scalar-relativistic PBE0 predicts that the isolated neutral Be–Fe diatomic system (lowest electronic state obtained, classical binary collision, repulsive part of the potential only, energy in the centre-of-mass frame) (remark: not checked against measurements) has a MTCS at 100 eV of 1.63 Å², a MTCS at 300 eV of 0.878 Å², a MTCS at 1000 eV of 0.366 Å² and a MTCS at 3000 eV of 0.145 Å².